DFT results

With AM05, we obtain for an In_Tl center (site 2 of 2) in AuTlSb (space group Pna2_1, No. 33) (substituted fraction x = 1/8) a DOS near E_F (about ±0.4 eV) of 0.308 states/eV per atom.

Calculations on a P_Ga^0 center in GaAlP2 (space group P2/m, No. 10) (vs. pure elements, 48 atoms/cell) with r2SCAN+D3(BJ) (remark: doubtful: it includes the strain energy of another functional's geometry) yield a formation energy E_f of 2.39 eV.

With DFT (PBEsol), we obtain for SrCaMo2O8 (space group I-4, No. 82) a bulk modulus B_0 of 77 GPa.

Calculations on a (100)-oriented double perovskite Sr2CoWO6 surface (space group I4/m, No. 87) (8.3 Å thin film) with PBEsol+DMFT (remark: not the ground state) yield a largest screened d-shell local moment in the paramagnetic phase of 2.897 μ_B and a largest equal-time local magnetic moment of any d shell of 2.925 μ_B.